First-principles data

3C-silicon carbide, vacancy–phosphorus complex (VC–PSi), polytype 3C, defect charge 0, total spin 1/2, point group close to Cs by PBEsol on HSE06 geometries (remark: another electronic state than HSE06's) -> integrated spin density summed over all C sites 0.27 electrons, integrated spin density summed over all P sites 0.01 electrons, integrated spin density summed over all Si sites 0.72 electrons